Sc<sub>3</sub>Ga<sub>2</sub>N<sub>5</sub> (space group C2/m) / LDA / bulk modulus: 226 GPa
(100) In<sub>2</sub>GaAs<sub>3</sub> surface (space group Imm2), 6.3 Å thick film / PBEsol / electron affinity (EA): 4.6 eV
Ge<sub>2</sub>Si<sub>3</sub> (space group C2/m), Si-site Co (Co<sub>Si</sub>) (site 2 of 3), Co doping level: 8.33% / r²SCAN / unit-cell parameter a: 20.05 angstrom / cell parameter along the b axis: 3.903 angstrom / length of lattice vector c: 5.502 angstrom / doped-site bond distance d<sub>avg</sub>, averaged over the 4 nearest neighbours: 2.263 angstrom / change in cell volume per atom: -1.618 %
Ca2SeTe (space group R-3m), (11-20) surface, 4.4 Å film / HSE06 / calculated smallest valence-to-conduction band gap at the same k-point: 3.130 eV
YGa<sub>3</sub> (space group P6<sub>3</sub>/mmc), neutral missing Y atom (v<sub>Y</sub>), 24 atoms per supercell / PBE / DOS near E<sub>F</sub> (about ±0.4 eV): 0.395 states/eV per atom
In2AlSb2As (space group P3m1), (11-20) surface, 4.4 Å film / PBE / VBM depth below vacuum: 4.8 eV
(001) face-centered cubic Ru surface, 9.4 Å thick film / PBEsol / specific surface energy: 3.5 J m-2
InGa2Se3, Ge substituting for In (site 2 of 2) in a sheet, 16.7% Ge / PBEsol / out-of-plane distance between the outermost atoms: 5.202 angstrom / doped-site bond distance d<sub>avg</sub>, averaged over the 4 nearest neighbours: 2.524 angstrom / relative change in area per atom: 0.317 %
D023 ZrAl<sub>3</sub>, neutral missing Al atom (v<sub>Al</sub>) (site 2 of 3), supercell of 40 atoms, under aluminum-rich conditions / rev-vdW-DF2 (remark: doubtful: it includes the strain energy of another functional's geometry) / E<sub>f</sub>: 2.3 eV
(010) LiZrNbCu surface (space group Pmm2), 6.5 Å thick film / r²SCAN / WF: 3.9 eV
Na<sub>2</sub>S<sub>3</sub> (space group Cmc2<sub>1</sub>) / MACE-MPA-0 (machine-learned potential) (remark: doubtful: it relaxed to a cell whose proportions differ from the given one's by over 8%) / heat of formation: -0.7 eV/atom [experimental value: Na2S3 (phase not stated): formation enthalpy = -103.4 kcal/mol (298 K)]
fluorite-type PtAl2 (space group Fm-3m), neutral Al vacancy, 24-atom cell / r²SCAN / average outward relaxation of the first-neighbor shell around the defect: 0.063 angstrom / max. displacement of host atoms: 0.063 angstrom
GaS (space group P-6m2), 2D sheet, 1 layer thick / LDA / directionally averaged hole effective mass (harmonic mean): 3.953 m0
Cu2NI (space group C2), (100) surface, 9.4 Å film / PET-OMAD-S (machine-learned potential) / specific surface energy: 0.4 J m-2
(100) rutile GeO<sub>2</sub> surface (space group P4<sub>2</sub>/mnm), 11.1 Å thick film / r²SCAN / VBM depth below vacuum: 8.8 eV
TiMoN<sub>2</sub> (space group P-3m1) / SevenNet-l3i5 (machine-learned potential) / G<sub>VRH</sub>: 84.29 GPa / E<sub>VRH</sub>: 228.9 GPa / elastic tensor component C<sub>11</sub>: 379.9 GPa / elastic tensor component C<sub>12</sub>: 222.8 GPa / elastic tensor component C<sub>13</sub>: 160.6 GPa / elastic tensor component C<sub>33</sub>: 583.0 GPa